Simulation summary

Within RPBE on r2SCAN geometries, Sb diffusion by exchange with a vacancy in Nb₂N (niobium subnitride) [P3̄1m, No. 162] (replacing niobium, with a niobium-site vacancy as its partner) (remark: not checked against measurements; the host rearranges differently round the pair and the lone vacancy) is found to have an impurity–vacancy binding energy (positive if attractive) of 1.33 eV. Within r2SCAN meta-GGA, K diffusion by exchange with a vacancy in Mo₂C (molybdenum hemicarbide) [Pbcn, No. 60] (on the Mo site, paired with a V_Mo, axes a < c < b) (remark: not checked against measurements) is found to have an impurity–vacancy binding energy (positive if attractive) of 2.53 eV. Within r2SCAN meta-GGA, Re diffusion by exchange with a vacancy in Ni₂Si (dinickel silicide) [Pnma, No. 62] (Ni-site species + V_Ni pair, cell setting with b < a < c) (remark: not checked against measurements) is found to have an impurity–vacancy binding energy (positive if attractive) of 0.13 eV. Hf diffusion by exchange with a vacancy in ZrC (zirconium(IV) carbide) [Fm3̄m, No. 225] (replacing zirconium, with a zirconium-site vacancy as its partner) was studied in PBEsol on r2SCAN geometries (remark: not checked against measurements; a lower resting form isn't counted), where its impurity–vacancy binding energy (positive if attractive) equals 0.02 eV. Ca diffusion by exchange with a vacancy in Ti₃SiC₂ (titanium carbosilicide) [P6₃/mmc, No. 194] (replacing silicon, with a silicon-site vacancy as its partner) was studied in optB86b-vdW on r2SCAN geometries (remark: not checked against measurements), where its impurity–vacancy binding energy (positive if attractive) equals -0.08 eV. Pd migration by the vacancy mechanism in Ta2AlC [P63/mmc] (on Al's site, paired with a vacancy of Al) was studied in PBEsol on r2SCAN geometries (remark: not checked against measurements), where its impurity–vacancy binding energy (positive if attractive) equals -0.15 eV. Zr diffusion by exchange with a vacancy in Mo₃Al [Pm3̄n, No. 223] (replacing molybdenum, with a molybdenum-site vacancy as its partner) was studied in r2SCAN meta-GGA (remark: not checked against measurements), where its impurity–vacancy binding energy (positive if attractive) equals 0.72 eV. Within r2SCAN meta-GGA, Ir diffusion by exchange with a vacancy in MoP (molybdenum monophosphide) [P6̄m2, No. 187] (replacing phosphorus, with a phosphorus-site vacancy as its partner) (remark: not checked against measurements; the host rearranges differently round the pair and the lone vacancy) is found to have an impurity–vacancy binding energy (positive if attractive) of 0.50 eV. Hf diffusion by exchange with a vacancy in TiC (titanium(IV) carbide) [Fm3̄m, No. 225] (replacing titanium, with a titanium-site vacancy as its partner) was studied in optB86b-vdW on r2SCAN geometries (remark: not checked against measurements), where its impurity–vacancy binding energy (positive if attractive) equals 0.11 eV. Within PBEsol on r2SCAN geometries, Sc diffusion by exchange with a vacancy in Ni₃Si (trinickel silicide) [Pm3̄m, No. 221] (starting from Sc_Ni + V_Ni, lowest-energy pair with Sc moved to the Si site) (remark: not checked against measurements; the host rearranges differently round the pair and the lone vacancy) is found to have an impurity–vacancy binding energy (positive if attractive) of 0.60 eV. Ir diffusion by exchange with a vacancy in MoSi₂ (moly disilicide) [I4/mmm, No. 139] (starting from Ir_Si + V_Si, lowest-energy pair with Ir moved to the Mo site) was studied in r2SCAN meta-GGA (remark: not checked against measurements; may not be converged with the cell's size; the host rearranges differently round the pair and the lone vacancy), where its impurity–vacancy binding energy (positive if attractive) equals 1.46 eV. In migration by the vacancy mechanism in WC [P-6m2] (on W's site, paired with a vacancy of W) was studied in r2SCAN meta-GGA (remark: not checked against measurements), where its impurity–vacancy binding energy (positive if attractive) equals 0.85 eV. Ga migration by the vacancy mechanism in Ru2Al3 [I4/mmm] (on Al's site, paired with a vacancy of Al) was studied in r2SCAN meta-GGA (remark: not checked against measurements), where its impurity–vacancy binding energy (positive if attractive) equals 0.09 eV. Within r2SCAN meta-GGA, Os migration by the vacancy mechanism in Ni2Al3 [P-3m1] (on Al's site, paired with a vacancy of Al) (remark: not checked against measurements; the host rearranges differently round the pair and the lone vacancy; in the lowest pair an atom of Ni has filled the Al vacancy and left its own site empty) is found to have an impurity–vacancy binding energy (positive if attractive) of 0.28 eV. Cd diffusion by exchange with a vacancy in TiB₂ (titanium diboride) [P6/mmm, No. 191] (replacing titanium, with a titanium-site vacancy as its partner) was studied in RPBE on r2SCAN geometries (remark: not checked against measurements; may not be converged with the cell's size), where its impurity–vacancy binding energy (positive if attractive) equals 0.09 eV. Within r2SCAN meta-GGA, Ir diffusion by exchange with a vacancy in RuTi [Pm3̄m, No. 221] (replacing ruthenium, with a ruthenium-site vacancy as its partner) (remark: not checked against measurements) is found to have an impurity–vacancy binding energy (positive if attractive) of 0.21 eV.